Calculations on the band of the N-C stretch of CH3 bonded to N (mixed with the N-C stretch of CH2 bonded to C and N; skeletal bend at Hf bonded to three N and O; the highest in wavenumber of 3 such; one mode per cell) at the reacting site after the step O-H* + Hf(NEtMe)4 → O-Hf(NEtMe)3* + HNEtMe on amorphous SiO2 with 4.1 OH per nm² (1.5 nm² cell) with r²SCAN+rVV10 (remark: not checked against measurements; one small patch, and a learned potential made the glass; the product may have lower forms) yield a surface-normal component of the infrared intensity per cell of 24 km/mol.
Calculations on a Zn atom (bonded to 4 O; 3.96 Å from the defect) at an O vacancy holding two H (charge +2; as one H on metal and a hydroxyl; the missing O was bonded to 2 In and 2 Zn; nearest metals Zn at 1.9 Å, Zn at 2.0 Å, In at 2.3 Å, In at 2.7 Å and Ga at 3.5 Å) in low-density amorphous structure of InGaZnO4 at 5.24 grams per cubic centimetre with DFT-r2SCAN (remark: such values missed their lab check; a learned potential made the glass) yield a zinc-67 quadrupolar coupling C_Q of 28.5 MHz and a quadrupolar asymmetry of 0.58.
With harmonic transition-state theory on rev-vdW-DF2, we obtain for the reaction TaH3Cp2* + H* → TaH3(Cp)* + CpH* on Si-terminated TaSi2(10-12) (remark: this method missed its lab check on barriers; the surface itself rearranges; a lower path, on which other bonds change too, may exist; only an estimate, as no saddle converged; further bonds break past the saddle) a log10 of the reverse rate constant in s⁻¹ at 300 °C, per site at unit coverages of -10.6.
Calculations on the gas-phase dissociative electron attachment e⁻ + SiF3(acac) → SiF2(acac)⁻ + F (acac: acetylacetonato) with B2GP-PLYP-D3(BJ)//ωB97X-D3(BJ) (remark: not checked against measurements) yield a 0 K thermochemical threshold energy of 4.61 eV.
Calculations on interstitial H next to interstitial N in wurtzite GaN (P63mc) (charge +1, spin 1/2, about C1 symmetry, nucleus: Ga with 4 N at 1.89 to 1.97 Å, 2.74 Å from the atom with the most spin) with PBEsol on HSE06 geometries yield an e²qQ/h for ⁶⁹Ga of 43.9 MHz and an integrated spin magnetization in the atom's Voronoi volume of 0.025 electrons.
With HSE06 on r²SCAN geometries, we obtain for a hydroxyl's H at interstitial H (charge -1; with two electrons trapped on metals) in amorphous Ga2O3 (remark: such values missed their lab check, which had only other elements; a learned potential made the glass; most sites include a lasting rearrangement of the glass; most sites are probably less stable than at charge +1) an absolute ²H quadrupole coupling constant C_Q, averaged over 16 sites of 0.234 MHz, a minimum magnitude of the ²H quadrupolar coupling constant C_Q over 16 sites of 0.115 MHz, a max abs(C_Q) for ²H over 16 sites of 0.308 MHz and a variability (1 SD) in the magnitude of the ²H QCC (C_Q) across 16 sites of 0.053 MHz.
With ωB97M-V/SMD//B3LYP-D4, we obtain for the breaking of the Hf-O bond in a cluster model of HfO2, Hf(OH)3-OHf(OH)3, on reaction with OH⁻ in the aqueous phase (no further explicit waters, etchant at 1 mol/L, hydrolysis) (remark: this method missed its lab check; the metal has fewer neighbors than in many solids, so may react far more easily than its film; the metal may hold too few waters; with so few waters the separated reactants lie too high, so the etchant seems too reactive; ωB97M-V's barriers on metals are below measured ones; forms with a further bridge, which can be much lower, were left out) a Gibbs free energy barrier at 25 °C (largest rise from the reactants or any preceding minimum) of 99.7 kJ mol⁻¹ and a decadic logarithm of the Eyring–Polanyi rate per bond in s⁻¹ at 25 °C with etchant at 1 mol dm⁻³ of -4.7.
With DFT-r2SCAN, we obtain for a metal with a share of the trapped electrons at interstitial H (charge -1; with two electrons trapped on metals) in non-crystalline In–Ga–Zn oxide with [In]:[Ga]:[Zn] = 3:2:1 (remark: such values missed their lab check, which had only other elements; a learned potential made the glass; some sites may ionize in a larger cell; most sites include a lasting rearrangement of the glass; most sites are probably less stable than at charge +1) an average absolute ¹¹⁵In quadrupole coupling constant C_Q over 15 sites occupied by In of 251 MHz, a minimum magnitude of the ¹¹⁵In quadrupolar coupling constant C_Q over 15 In sites of 165 MHz, a maximum magnitude of the ¹¹⁵In quadrupolar coupling constant C_Q over 15 In sites of 379 MHz, a site-to-site variation in the absolute ¹¹⁵In quadrupole coupling constant C_Q (1σ, 15 indium sites) of 60 MHz, a site-averaged magnitude of C_Q for ¹¹⁵In coordinated to 4 O (8 sites) of 270 MHz and a site-averaged magnitude of C_Q for ¹¹⁵In coordinated to 5 O (4 sites) of 225 MHz.
Calculations on one molybdenum atom on an unsupported, defect-free monolayer of 1H-NbS2 (where it lands) with rev-vdW-DF2 yield a QB(Mo) of 0.83 e, a shortest Mo–S distance d_min of 2.24 angstrom and a shortest Mo–Nb distance d_min of 2.89 angstrom.
Calculations on CN on CH3C/Rh(111) at a precoverage of 5.0 CH3C/nm² (1.01 nm² cell) with rev-vdW-DF2 yield a Bader charge on the adsorbate (net) of -0.58 e, an adsorption-induced work function change of 0.50 eV and a harmonic ν_max of the adsorbate of 1876 1/cm.
With LC-ωPBE-D3(BJ)/SMD//B3LYP-D4, we obtain for the aqueous oxidation of the Si-Si bond of Si(OH)-Si at a corner of a ten-atom cage cut from silicon and capped with H, as on a (111) face (a cluster model of silicon) by peracetic acid (3 further explicit waters, etchant at 1 mol/L, multistep oxidation) (remark: this method missed its lab check) a ΔG(separated reactants → reactant complex) at 25 °C of 14.2 kJ mol⁻¹, a ΔG(separated reactants → TS1) for Si-O formation with 2 H transfers at 25 °C of 75.5 kJ mol⁻¹, a Gibbs energy of the addition intermediate at 25 °C measured from the isolated reactants of 79.5 kJ mol⁻¹, a Gibbs free energy change from the free reactants to the second transition state (Si–O bond forms as the Si–Si and O–O bonds break) at 25 °C of 110.2 kJ mol⁻¹ and a relative free energy of the product complex (PC) at 25 °C, with the sum of the isolated reactants set to zero of -479.0 kJ mol⁻¹.
With transition-state theory on ωB97M-V//r²SCAN+rVV10, we obtain for the reaction N-H* + Hf(NMe2)4 → N-Hf(NMe2)3* + HNMe2 (Hf(NMe2)4 = tetrakis(dimethylamido)hafnium) on a-Si3N4 with 4.3 F/nm² and 4.3 NH/nm² (1.16 nm² cell, gas at 10 Pa) (remark: r2SCAN+rVV10 missed its lab check on sticking probabilities; crowded by its periodic images; its edge-sharing tetrahedra may be unusually reactive; one patch of a glass that a learned potential made; the slab has a lower form; with estimated vibrations) a log10 of the net rate per site in s⁻¹ at 150 °C, ignoring competing reactions of 3.6, a log10 of the net rate per site in s⁻¹ at 250 °C, ignoring competing reactions of 1.8, a log10 of the net rate per site in s⁻¹ at 350 °C, ignoring competing reactions of 0.6 and a log10 of the net rate per site in s⁻¹ at 450 °C, ignoring competing reactions of -0.3.
With r²SCAN on r²SCAN+rVV10 geometries, we obtain for a surface Si atom (bonded to 3 Co and Si, and to N of the adsorbate; 1.4 Å below the adsorbate-free surface's top heavy atom) beside adsorbed atomic N on adsorbate-free (111) surface of CoSi2 with Si/Co/Si as its top three atomic layers (coverage 0.91 per nm²) (remark: a bond of the surface opens) a net Bader charge of the silicon atom in the ground state of 1.07 e and a Q_Bader of Si (final state, incl. core-hole charge) of 0.10 e.
Calculations on the IrH(PF3)3* fragmentation step giving IrH(PF3)2* + PF3* on an Ir(111) slab with r²SCAN+rVV10//rev-vdW-DF2 (remark: this method puts whole depositions too far uphill) yield a reaction energy at infinite separation of the adsorbed species of -0.61 eV.
Calculations on the reaction SiI* → I* + Si* on Si/Ti-terminated C54-TiSi2(131) (axes a < b < c) with harmonic transition-state theory on optB88-vdW//rev-vdW-DF2 (remark: the same calculation in rev-vdW-DF2 missed its lab check on barriers) yield a log10 of the reverse rate constant in s⁻¹ at 300 °C, per site at unit coverages of 0.3.
Calculations on D019 MoRh3 (r2SCAN structure) with r²SCAN+SOC + Boltzmann transport with a constant mean free path (remark: the same calculation in r2SCAN missed its lab check) yield an ordinary low-field Hall coefficient RH for B ∥ a at 295 K (negative for electrons) of 0.297 ×10⁻¹⁰ m³/C, a RH (ordinary, B → 0, B ∥ c, T = 295 K, negative if electron-like) of 2.16 ×10⁻¹⁰ m³/C and a direction-averaged ordinary low-field Hall coefficient RH at 295 K (negative for electrons) of 0.919 ×10⁻¹⁰ m³/C.
Calculations on adsorbed SiCl on the Si-terminated (112) surface of tetragonal MoSi2 (1.24 nm² cell) with optB88-vdW//rev-vdW-DF2 (remark: not checked against measurements; the surface itself rearranges; may be far too high, as forms that rebuild the surface were set aside) yield a mean formation energy per adsorbate at 4.8 per nm², referenced to SiH4(g), HCl(g) and H2(g) of -1.20 eV and a mean formation energy per adsorbate at 6.5 per nm², referenced to SiH4(g), HCl(g) and H2(g) of -1.17 eV.
With DFT-r2SCAN, we obtain for an O atom (bonded to 3 Ga at 1.85 to 1.96 Å) in amorphous gallium-zinc oxide (2:1 Ga:Zn) (defect-free, quenched sample 2) (remark: such values missed their lab check; a learned potential made the glass) an electric quadrupole coupling constant C_Q of the O-17 nucleus of 4.84 MHz and a quadrupolar asymmetry of 0.44.
Calculations on bromine hopping between interstitial positions in Mo (Im-3m, cubic) with RPBE + harmonic transition-state theory on rescaled r²SCAN geometries and vibrations (remark: not checked against measurements; the small cell strains the interstitial, raising its energy; the small cell strains the saddle, raising its energy; rough, as the barrier is comparable to kT; most of the impurity would be trapped at vacancies, so a measured diffusivity would be lower) yield a log₁₀ D (D in m²/s) at 100 °C of -8.6, a log₁₀ D (D in m²/s) at 400 °C of -8.3, a log₁₀ D (D in m²/s) at 800 °C of -8.2, an Arrhenius activation energy Ea of diffusion at 400 °C of 0.04 eV and a log₁₀ of the diffusivity prefactor in m²/s at 400 °C of -8.0.
With DFT-r2SCAN, we obtain for interstitially dissolved C at the [1-10] symmetric tilt Σ3 (111) grain boundary in CsCl-type RuAl (most stable interstitial site, one solute atom per 0.62 nm²) (remark: not checked against measurements) an E_seg relative to a bulk RuAl interstitial site (negative = bound) of 0.41 eV.
With ωB97M-V//ωB97X-D3(BJ), we obtain for gaseous NbCl5(NH3) (name: amminepentachloroniobium) (remark: not checked against measurements) a vertical ionization energy of 10.69 eV, an ionization energy (adiabatic) of 9.71 eV, a VEA of 2.75 eV, an adiabatic electron affinity Eea of 3.14 eV and a negative-ion vertical detachment energy of 3.37 eV.
With r²SCAN-D4//ωB97X-D3(BJ), we obtain for the gas-phase ion-pair formation e⁻ + Zn(nBu) → Zn⁺ + nBu⁻ + e⁻ (remark: not checked against measurements) a 0 K thermochemical threshold energy of 10.12 eV.
With ωB97X-D3(BJ), we obtain for gaseous GaCpCl2⁺ (doublet, rearranged, cation of: dichloro(cyclopentadienyl)gallium) a ZPE correction of 2.337 eV.
Calculations on [Ge(C2H5O2)(OH)3] in aqueous solution (tetrahedral, singlet, ligand bound by 1 alcohol O, protonated at alcohol O; ligand, in any protonation state: ethylene glycol) with ωB97M-V/SMD//B3LYP-D4 with 12 explicit outer waters yield a total outer-water charge (IAO) of 0.06 e.